Computed values

When R-3c CaCO3(0001) on F-43m BAs(110) is calculated with r2SCAN+rVV10 with HSE06 band edges, the valence band offset Ev(CaCO3) − Ev(BAs) is -3.23 eV and the conduction band offset Ec(CaCO3) − Ec(BAs) is 2.14 eV. We ran r2SCAN+rVV10 with HSE06 band edges on the CaZrO3 (010)/tetragonal BaTiO3 (100) heterojunction and found that its valence band offset Ev(CaZrO3) − Ev(BaTiO3) is -0.53 eV and its conduction band offset Ec(CaZrO3) − Ec(BaTiO3) is 1.82 eV. We ran r2SCAN+rVV10 with HSE06 band edges on Pnma YFeO3(100) on F-43m GaP(110) and found that its valence band offset Ev(YFeO3) − Ev(GaP) is -2.48 eV and its conduction band offset Ec(YFeO3) − Ec(GaP) is -1.06 eV. When Pnma MoO3(100) on I4/mmm Sm2O2Te(102) is calculated with r2SCAN+rVV10 with HSE06 band edges (remark: 4f levels left out), the valence band offset Ev(MoO3) − Ev(Sm2O2Te) is -2.15 eV and the conduction band offset Ec(MoO3) − Ec(Sm2O2Te) is -0.97 eV. When R-3m BaTiF6(01-12) on Pn-3m Ag2O(100) is calculated with r2SCAN+rVV10 with HSE06 band edges, the valence band offset Ev(BaTiF6) − Ev(Ag2O) is -4.36 eV and the conduction band offset Ec(BaTiF6) − Ec(Ag2O) is 1.25 eV. When the AgInS2 (101)/MgSiAs2 (101) heterojunction, coincidence cell 2 is calculated with HSE (remark: this method missed its lab check), the valence band offset Ev(AgInS2) − Ev(MgSiAs2) is 0.06 eV and the conduction band offset Ec(AgInS2) − Ec(MgSiAs2) is -0.23 eV. We ran r2SCAN+rVV10 with HSE06 band edges on the GaP (110)/CuBr (110) heterojunction (remark: not checked against measurements) and found that its valence band offset Ev(GaP) − Ev(CuBr) is 0.08 eV and its conduction band offset Ec(GaP) − Ec(CuBr) is 0.11 eV. When F-43m InAs(110) on F-43m ZnTe(110) is calculated with r2SCAN+rVV10 with dielectric-dependent hybrid r2SCAN band edges, the valence band offset Ev(InAs) − Ev(ZnTe) is 0.25 eV. When the SnO2 (100)/Si2N2O (110) heterojunction is calculated with r2SCAN+rVV10 with HSE06 band edges, the valence band offset Ev(SnO2) − Ev(Si2N2O) is -1.12 eV and the conduction band offset Ec(SnO2) − Ec(Si2N2O) is -4.91 eV. When the HfS2 (0001)/Bi2GeTe4 (0001) heterojunction is calculated with r2SCAN+rVV10 with HSE06 band edges, the valence band offset Ev(HfS2) − Ev(Bi2GeTe4) is -1.66 eV. We ran r2SCAN+rVV10 with HSE06 band edges on Pnma SrSnO3(010) on Fm-3m Rb2Te(110) and found that its valence band offset Ev(SrSnO3) − Ev(Rb2Te) is -1.83 eV and its conduction band offset Ec(SrSnO3) − Ec(Rb2Te) is -0.78 eV. We ran r2SCAN+rVV10 with HSE06 band edges on the Ba2PdF6 (100)/Ba2SnO4 (001) heterojunction and found that its valence band offset Ev(Ba2PdF6) − Ev(Ba2SnO4) is -0.28 eV and its conduction band offset Ec(Ba2PdF6) − Ec(Ba2SnO4) is -0.68 eV.